Calculated properties

DFT (PBEsol) predicts that tetragonal LaCuNb₂O₇Br in P4/mmm has an energy of formation of -2.5 eV/atom. rev-vdW-DF2 gives tetragonal Ti₂MnPt₂CuSn₂ in P4̄m2 an energy of formation of -0.4 eV/atom. SevenNet-0 (machine-learned potential) gives NaLi5O6 in R32 an energy of formation of -1.3 eV/atom. DFT (r2SCAN) gives trigonal CVMo in P3m1 an energy of formation of -0.4 eV/atom.